Calculations on monoclinic cadmium metastannate (space group C2/m) with SevenNet-l3i5 (machine-learned potential) yield a volume of 14.5 Å³ per atom. With GGA-PBE, we obtain for monoclinic PbSi₅C₆ (space group Cm) (remark: doubtful: it includes the strain energy of another functional's geometry) a formation energy of 0.18 eV per atom. Calculations on trigonal lead tin iodide (Pb₂SnI₆) (space group P3m1) (+4.5% biaxial strain in the (0001) plane) with PBE0@PBE yield a calculated band gap of 3.15 eV. With GFN1-xTB (tight binding), we obtain for orthorhombic ordered AlP₀.₂₅As₀.₇₅ (space group Amm2) a lowest optical phonon at the zone centre (negative if imaginary) of 48.28 cm⁻¹. With GGA-PBE, we obtain for cubic ordered Ge₀.₅Si₂.₅N₄ (space group F-43m) (remark: doubtful: it includes the strain energy of another functional's geometry) a formation energy of -0.82 eV per atom. With LAK, we obtain for a sheet of magnesium tin oxide (MgSn₃O₄) a mean electron effective mass of 1.48 electron masses. Calculations on a sheet of ruthenium palladium aluminum iodide (RuPd₄AlI₂) with GGA-PBE yield a work function of 4.78 eV. With GGA-PBEsol, we obtain for monoclinic Li₂MnO₂F (space group Cc) a shortest distance from O to its first shell of neighbours of 1.892 Å and a longest distance from O to its first shell of neighbours of 2.261 Å. With GGA-PBEsol, we obtain for orthorhombic Mg-Hf-Ta compound MgHfTa₂ (space group Pmm2) (at 8 GPa) a lattice constant a of 2.922 Å, a lattice constant b of 4.873 Å, a lattice constant c of 5.074 Å, a density of 12.98 g/cm³, a mean distance to the nearest neighbour of 2.915 Å and a mean distance from the Ta site to its 12 nearest neighbours of 2.945 Å. With PET-OMat-S (machine-learned potential), we obtain for monoclinic Cs-Pd-Ni-Bi compound Cs₄PdNiBi₄ (space group C2/m) a shear modulus (Hill average) of 4.85 GPa, a Young's modulus (Hill average) of 12.77 GPa, a Poisson's ratio (Hill average) of 0.316, a longitudinal speed of sound in a polycrystal of 1.734 km/s, a transverse speed of sound in a polycrystal of 0.900 km/s and an elastic Debye temperature of 85.94 K. Calculations on trigonal scandium indium gallium nitride (Sc₃InGa₂N₆) (space group P3m1) with GGA-PBEsol yield an elastic constant C13 of 101.8 GPa, an elastic constant C33 of 414.2 GPa, an elastic constant C44 of 96.73 GPa, a Poisson's ratio (Hill average) of 0.274, a longitudinal speed of sound in a polycrystal of 7.703 km/s and a transverse speed of sound in a polycrystal of 4.301 km/s. With GGA-PBEsol, we obtain for orthorhombic niobium tungsten chromium nitride (Nb₂WCrN₄) (space group Amm2) a density of 10.00 g/cm³ and a mean distance to the nearest neighbour of 2.144 Å.